Within PBEsol, tetragonal Ti2ZnGa in P4/mmm (+1.2% biaxial strain in the (001) plane) is found to have a density of states within about 0.2 eV of the Fermi energy of 0.898 states/eV per atom, an avg. Fermi velocity vF of 2.471 10⁵ m/s, an E_strain of 1.269 meV/atom and an average of the two in-plane principal stresses (tension taken as positive) of 1.289 GPa.